r2SCAN ΔSCF on r2SCAN+rVV10 geometries run on α-cristobalite SiO2 (101) with silanol number αOH = 4.9 nm⁻² (single silanols), C atom (bonded to H and 2 C; one of 3 alike) of intact adsorbed MgCp2, adsorption density 0.61 nm⁻² (remark: not checked against measurements; partly dissociated, with a bond stretched by over 18%) finished: ΔEB(C 1s) relative to C bound to H, 2 C and Mg in the free Mg(C5H5)2 molecule = -0.81 eV, initial-state part of the C 1s shift (relative to C bonded to H, 2 C and Mg in gaseous MgCp2) = -0.08 eV, final-state (screening) part of the C 1s shift (relative to C bonded to H, 2 C and Mg in gaseous MgCp2) = -0.73 eV
r2SCAN ΔSCF on r2SCAN+rVV10 geometries run on Mo(110), with half a layer of O in threefold hollows (2×1), C atom (in C2H6N; bonded to 3 H and N; C-N 1.47 Å) of reacted Ta(NMe2)5 (split into C8H24N4Ta (on Mo and O) and C2H6N (on Mo)), coverage 0.89 per nm² (remark: not checked against measurements; other products may be lower) finished: C 1s core-level shift with respect to C bound to 3 H and N in gaseous PDMAT after adding the adsorbate-free surface's work function = -0.26 eV, initial-state part of the C 1s shift (relative to C bonded to 3 H and N in gaseous Ta(NMe2)5, after adding the adsorbate-free surface's work function) = 1.72 eV, final-state (screening) part of the C 1s shift (relative to C bonded to 3 H and N in gaseous Ta(NMe2)5, after adding the adsorbate-free surface's work function) = -1.98 eV
HSE06 ΔSCF on r2SCAN geometries run on 4H-SiC, As–C complex (As_Si–C_i), 4H polytype, charge -1, on the Si site with 4 C at 1.89 to 1.90 Å, atom: C with 1 C at 1.46 Å, 1 As at 1.74 Å and 2 Si at 1.94 to 1.96 Å, part of the defect (remark: such values missed their lab check) finished: C 1s XPS chemical shift vs. the mean of all carbon sites in the defect-free crystal = -1.46 eV
PBEsol ΔSCF on r2SCAN+rVV10 geometries run on monoclinic HfO2(-111) hydroxylated to 2.3 bridged and 2.3 terminal OH groups/nm², C atom (in C9H24HfN3O3; bonded to 3 H and N; one of 3 alike) of the adsorbed product of the step O-Hf(NEtMe)3* + O3 → O-Hf(NEtMe)2(NMeCHMe-OOOH)* (earlier: Hf(NEtMe)4 binds at O-H and loses NEtMe as HNEtMe), adsorption density 0.76 nm⁻² (remark: not checked against measurements; the product may have lower forms) finished: change in C 1s binding energy from its value for C bonded to 3 H and one N in tetrakis(ethylmethylamido)hafnium(IV) vapour = 0.06 eV
HSE06 ΔSCF on r2SCAN+rVV10 geometries run on hydroxylated α-Al2O3 (0001) facet with bridge-bonded OH at a surface concentration of 15.3/nm², C atom (in C2H5Al; bonded to 2 H, C and Al) of the adsorbed product of the step O-H* + O-AlEt2* → (O)2AlEt* + C2H6 (earlier: AlEt3 monomer binds at O-H and loses Et as C2H6), adsorption density 0.73 nm⁻² (remark: not checked against measurements; the product may have lower forms) finished: C 1s binding energy minus that of C with bonds to 2 H, C and Al in triethylaluminium vapour = -1.23 eV
PBEsol ΔSCF on r2SCAN+rVV10 geometries run on bare C54-TiSi2(001), C atom (bonded to H and 2 C; one of 4 alike) of intact adsorbed CoCp2, coverage 0.64 per nm² (remark: not checked against measurements; the thin slab distorts; the surface is metastable, as it has a lower form; partly dissociated, with a bond stretched by over 18%; a charge-transfer final state, so the main line may lie higher) finished: shift in C 1s core ionisation energy (binding energy plus adsorbate-free surface work function) relative to carbon attached to 4 H in CH4 gas = -3.20 eV
RPBE ΔSCF on r2SCAN+rVV10 geometries run on bare Ru(0001) surface, C atom (in C2H5Zn; bonded to 2 H, C and Zn) of the adsorbed product of the step ZnEt2 → ZnEt* + Et*, adsorption density 0.99 nm⁻² (remark: not checked against measurements; the product may have lower forms; a charge-transfer final state, so the main line may lie higher) finished: core-level C 1s binding-energy shift (relative to C bonded to 2 H, C and Zn in gaseous ZnEt2, after adding the adsorbate-free surface's work function) = -1.51 eV
PBEsol ΔSCF on r2SCAN+rVV10 geometries run on clean Si-Co-Si trilayer-terminated CoSi2(111), C atom (bonded to 3 H and C; one of 2 alike) of intact adsorbed SiH3(NEt2), adsorption density 0.91 nm⁻² (remark: not checked against measurements; at best metastable, as a reacted form is lower) finished: core-level C 1s binding-energy shift (relative to C bonded to 3 H and C in gaseous SiH3(NEt2), after adding the adsorbate-free surface's work function) = -0.48 eV